Calculated properties

TaTiSi2 in Cmmm, (100) surface, 3.6 Å film by PET-OMat-S (machine-learned potential) → surface energy 1.89 J/m²